First-principles data

*CH3CH2I → *CH3CHI + *H on Rh(111) predosed with fluorine to 9.9 atoms nm⁻² (1.01 nm² cell) was studied in RPBE//rev-vdW-DF2 (remark: the clean surface's value is doubtful), where its energy of the transition state less that on the clean surface, both relative to the gas equals 0.39 eV. the reaction CH3CH(CH3)OH* → CH3CH(CH3)O* + H* on Mo(110) precovered with 5.3 Br per nm² (1.12 nm² cell) was studied in r²SCAN+rVV10//rev-vdW-DF2 (remark: the same calculation in rev-vdW-DF2 missed its lab check on clean surfaces' barriers), where its energy of the transition state less that on the clean surface, both relative to the gas equals 0.48 eV. the elementary step N2O* ⟶ N2* + O* on a Ru(0001) surface precovered with hexafluoroacetylacetonate at 1.3 nm⁻² (1.59 nm² cell, hfac: hexafluoroacetylacetonate) was studied in optB88-vdW//rev-vdW-DF2 (remark: the same calculation in rev-vdW-DF2 missed its lab check on clean surfaces' barriers; the clean surface's cell may differ in width), where its energy of the transition state less that on the clean surface, both relative to the gas equals 0.07 eV. Within rev-vdW-DF2, the reaction CHC* → CH* + C* on Ir(111) precovered with 5.8 N per nm² (1.03 nm² cell) (remark: this method missed its lab check on clean surfaces' barriers; the clean surface's value is doubtful) is found to have an energy of the transition state less that on the clean surface, both relative to the gas of 1.63 eV. Within rev-vdW-DF2, the reaction Sc(Me-amd)3* → Sc(CH3NC(CH3)NCH2)(Me-amd)2* + H* on Al/Sc-terminated Al3Sc(111) precovered with 6.9 H per nm² (2.03 nm² cell, Me-amd: N,N'-dimethylacetamidinate) (remark: this method missed its lab check on clean surfaces' barriers; the layer rearranges into a higher form than its reference, and a lower one may exist; the search may have missed a lower arrangement of the layer; it binds differently on the clean surface) is found to have an energy of the transition state less that on the clean surface, both relative to the gas of 0.86 eV.